Simulation summary

| Compound | Case | Method | Remark | First-neighbour distance of the Mo atom [Å] |
|---|---|---|---|---|
| added molybdenum atom in densified amorphous SiO$_{2}$ | charge +2 e, most stable site in each amorphous cell, cell-averaged | r2SCAN meta-GGA | this method missed its lab check; the glass is a bond-switching model | 2.10 |